DFT results

Compound	Space group	System	expt.	Theory	Remark	Result
tungsten tetraboride	Immm	+1.5% (001) biaxial strain	-	MACE-MPA-0 (machine-learned potential)	-	lowest zone-center optical phonon frequency (negative if imaginary) 224.5 cm⁻¹
ThPt<sub>2</sub>Si<sub>2</sub>	I4/mmm	-2.4% (100) biaxial strain	-	r²SCAN	-	lowest zone-center optical phonon frequency (negative if imaginary) 34.36 cm⁻¹
Ba2HfO4	I4/mmm	-3% uniaxial strain along [001]	-	PET-OMat-S (machine-learned potential)	-	lowest zone-center optical phonon frequency (negative if imaginary) 85.43 cm⁻¹
rock-salt lanthanum antimonide	Fm-3m	biaxially strained by +1.5% in the (001) plane, cell otherwise fixed	-	GGA-PBEsol	-	lowest zone-center optical phonon frequency (negative if imaginary) 118.4 cm⁻¹
Ti<sub>2</sub>WNbO<sub>8</sub>	Cm	-	-	PET-OMat-S (machine-learned potential)	doubtful: it relaxed to a cell whose proportions differ from the given one's by over 8%	lowest zone-center optical phonon frequency (negative if imaginary) 82.66 cm⁻¹
GaAlAsSb	P3m1	-1% biaxial strain in the (0001) plane	-	GGA-PBEsol	-	lowest zone-center optical phonon frequency (negative if imaginary) 47.87 cm⁻¹
cubic barium ruthenate	-	under 4 GPa pressure	-	MACE-MPA-0 (machine-learned potential)	-	lowest zone-center optical phonon frequency (negative if imaginary) 132.2 cm⁻¹
CdZnO2	P3m1	at 10 GPa	-	GGA-PBEsol	-	lowest zone-center optical phonon frequency (negative if imaginary) 36.91 cm⁻¹
ordered GaP<sub>0.25</sub>As<sub>0.75</sub>	P-43m	cell parameters taken from In<sub>4</sub>PAs<sub>3</sub>	-	PET-OMat-S (machine-learned potential)	-	lowest zone-center optical phonon frequency (negative if imaginary) 80.54 cm⁻¹
Pd<sub>3</sub>CuSn<sub>4</sub>	P-3m1	cell parameters taken from Au<sub>3</sub>CuSn<sub>4</sub>	-	r²SCAN	-	lowest zone-center optical phonon frequency (negative if imaginary) 42.67 cm⁻¹
TlScTe<sub>2</sub>	R-3m	-	-	GGA-PBEsol	-	lowest zone-center optical phonon frequency (negative if imaginary) 49.02 cm⁻¹
beta-gallium(II) sulfide	-	-	-	PET-MAD-S 1.6+D3(BJ) (machine-learned potential)	-	lowest zone-center optical phonon frequency (negative if imaginary) 23.82 cm⁻¹
ordered In<sub>0.5</sub>Ga<sub>0.5</sub>N	P-4m2	-	-	revPBE+D3(BJ)	-	lowest zone-center optical phonon frequency (negative if imaginary) 141.2 cm⁻¹
ordered AgAl<sub>0.5</sub>In<sub>0.5</sub>Te<sub>2</sub>	I-4	-	-	PET-OMat-S (machine-learned potential)	-	lowest zone-center optical phonon frequency (negative if imaginary) 29.98 cm⁻¹
ordered Ga<sub>0.6</sub>Al<sub>0.4</sub>Sb	R3m	-	-	GGA-PBE	-	lowest zone-center optical phonon frequency (negative if imaginary) 32.16 cm⁻¹
CuGa<sub>2</sub>Al<sub>3</sub>O<sub>8</sub>	P1	-	-	MACE-MPA-0 (machine-learned potential)	doubtful	lowest zone-center optical phonon frequency (negative if imaginary) 53.11 cm⁻¹
cubic SrTiO3	Pm-3m	+2.4% biaxial strain in the (001) plane	unstrained SrTiO3 (Pm-3m): electronic permittivity = 6.1 (from refractive index squared)	GGA-PBEsol	-	lowest zone-center optical phonon frequency (negative if imaginary) -207.6 cm⁻¹; orientationally averaged electronic relative permittivity ε<sub>r</sub>,∞ 6.361
Sr<sub>2</sub>PbZrO<sub>6</sub>	Fm-3m	-	-	r²SCAN	-	lowest zone-center optical phonon frequency (negative if imaginary) -186.5 cm⁻¹
Ca<sub>4</sub>BiAs	I4mm	under 1.5 GPa pressure	-	GGA-PBEsol	-	lowest zone-center optical phonon frequency (negative if imaginary) 72.74 cm⁻¹
Ga2PN	P-4m2	at 8 GPa	-	PBE+D4	-	lowest zone-center optical phonon frequency (negative if imaginary) 140.9 cm⁻¹
sulfur	P3<sub>1</sub>21	-	-	rSCAN	-	lowest zone-center optical phonon frequency (negative if imaginary) 93.46 cm⁻¹
InCrF<sub>4</sub>	P-43m	-	-	MACE-MPA-0 (machine-learned potential)	-	lowest zone-center optical phonon frequency (negative if imaginary) 73.93 cm⁻¹
IrNiSi	F-43m	-	-	GGA-PBEsol	-	lowest zone-center optical phonon frequency (negative if imaginary) 196.8 cm⁻¹
Cd<sub>3</sub>Se<sub>2</sub>Te	Cmc2<sub>1</sub>	-	-	bond-order (force field)	-	lowest zone-center optical phonon frequency (negative if imaginary) 48.46 cm⁻¹